Relaxed structures from a DFT study of the reaction SiH3Cl* → SiH3* + Cl* on Ru/Si-terminated CsCl-type RuSi(110) precovered with 7.2 Cl per nm²

They can include metastable forms and reference structures, such as a clean host or a free molecule. Learned potentials proposed many of the starting structures, and made any amorphous part.

A slab (Cl7Ru32Si32), relaxed in rev-vdW-DF2 with the first 32 atoms held:
71
Lattice="10.1525 0 0 -3.3842 9.5719 0 0 0 22.5" pbc="T T F"
Ru 0.846 1.196 6
Si 3.384 1.196 6
Ru 5.922 1.196 6
Si 8.46 1.196 6
Si 0 3.59 6
Ru 2.538 3.59 6
Si 5.076 3.59 6
Ru 7.614 3.59 6
Ru -0.846 5.982 6
Si 1.692 5.982 6
Ru 4.23 5.982 6
Si 6.768 5.982 6
Si -1.692 8.375 6
Ru 0.846 8.375 6
Si 3.384 8.375 6
Ru 5.922 8.375 6
Si 0 0 8.072
Ru 2.538 0 8.072
Si 5.076 0 8.072
Ru 7.614 0 8.072
Ru -0.846 2.393 8.072
Si 1.692 2.393 8.072
Ru 4.23 2.393 8.072
Si 6.768 2.393 8.072
Si -1.692 4.786 8.072
Ru 0.846 4.786 8.072
Si 3.384 4.786 8.072
Ru 5.922 4.786 8.072
Ru -2.538 7.179 8.072
Si 0 7.179 8.072
Ru 2.538 7.179 8.072
Si 5.076 7.179 8.072
Ru 5.921 1.183 10.03
Ru 7.629 3.627 10.042
Ru 0.869 1.207 10.089
Ru 2.569 3.603 10.096
Ru -0.841 6 10.094
Ru 4.224 6.032 10.089
Ru 0.873 8.36 10.088
Ru 5.937 8.415 10.082
Si 3.43 1.19 10.175
Si 8.395 1.195 10.177
Si -0.019 3.567 10.168
Si 5.124 3.581 10.197
Si 1.679 5.963 10.178
Si 6.752 6.008 10.164
Si -1.659 8.384 10.18
Si 3.376 8.386 10.24
Ru 2.567 0.083 12.136
Ru 9.167 2.321 12.141
Ru 4.332 2.394 12.096
Ru 0.802 4.716 12.103
Ru 5.974 4.833 12.124
Ru -2.556 7.229 12.091
Ru 7.578 0.029 12.182
Si 1.626 2.367 12.15
Si 8.425 4.657 12.169
Ru 2.478 7.096 12.212
Si -3.29 9.511 12.237
Si 3.348 4.726 12.301
Si -0.044 7.129 12.293
Si 5.031 7.174 12.373
Si 5.126 0.033 12.468
Si 6.703 2.462 12.865
Cl 9.31 0.688 14.188
Cl 3.325 3.581 14.268
Cl 5.567 6.087 14.319
Cl -1.176 6.76 14.27
Cl 3.814 0.104 14.351
Cl 2.329 6.908 14.559
Cl 6.686 2.525 14.975
